Calculated properties

formula  space group  theory  result
CaFeIn5  P4/mmm  r²SCAN  Ca 3d PDOS at EF (states/eV/Ca atom) 0.31; Fe 3d PDOS at EF (states/eV/Fe atom) 1.08; In 5s PDOS at EF (states/eV/In atom) 0.071; In 5p PDOS at EF (states/eV/In atom) 0.27
YIrSb  Pnma  r²SCAN  Y 4d orbital occupancy per atom 2.1; occupied Y 4d band centre relative to EF -2.66 eV; Ir 5d orbital occupancy per atom 8.2; occupied Ir 5d band centre relative to EF -2.66 eV; Sb 5s orbital occupancy per atom 1.5; occupied Sb 5s band centre relative to EF -10.50 eV
LiPaTiO5  C2/c  r²SCAN  electron effective mass for density of states calculations 12 mₑ; conduction band effective density of states Nc at 300 K 1e+21 cm^-3; energy separation to the next conduction band 0.00 eV; effective mass (holes) 4.6 mₑ; hole DOS effective mass 8.4 mₑ; VB effective density of states at 300 K 6.1e+20 cm^-3
Ca6In2ON  Fm-3m  r²SCAN  position of the reflectivity dip 740 nm; reflectivity at the bottom of the spectral dip 11 %